GGA-PBEsol run on triclinic SnGeS3Se (P1), bromine replacing sulfur (site 1 of 3), 1 out of 18 (remark: doubtful) finished: calculated max. energy gap near EF = 0.658 eV
PBE+D3 run on orthorhombic K2GeAs2 (Ibam) finished: calculated max. energy gap near EF = 0.805 eV, calculated occupied-unoccupied gap = 0.805 eV
GGA-PBEsol run on rhombohedral InGaAl2O6 (R3), titanium replacing indium, 1 out of 4 finished: calculated max. energy gap near EF = 3.210 eV, calculated occupied-unoccupied gap = 0.000 eV
GGA-PBE run on rhombohedral ZnSiO3 (R32), aluminum replacing silicon, x_Al = 25% finished: calculated max. energy gap near EF = 3.615 eV, calculated occupied-unoccupied gap = 0.000 eV
PBE0 run on monoclinic HfGeZrTiO8 (C2) finished: calculated max. energy gap near EF = 5.641 eV, calculated occupied-unoccupied gap = 5.641 eV
HSE06 run on insoluble anhydrite (CaSO4), indium replacing calcium, 1 out of 8 finished: calculated max. energy gap near EF = 3.587 eV, calculated occupied-unoccupied gap = 1.602 eV, total magnetic moment per cell = 1 Bohr magnetons, largest atomic spin magnetic moment = 0.297 Bohr magnetons
B3LYP run on rhombohedral Cs2O (R-3m) finished: calculated max. energy gap near EF = 1.815 eV, calculated occupied-unoccupied gap = 1.815 eV [experiment: band gap 2.0 eV]
HSE03 run on monoclinic Ga3AlS6 (Cm), neutral gallium vacancy (site 3 of 3), 30 atoms per supercell finished: calculated max. energy gap near EF = 1.117 eV, calculated occupied-unoccupied gap = 0.410 eV, total magnetic moment per cell = 1 Bohr magnetons, largest atomic spin magnetic moment = 0.307 Bohr magnetons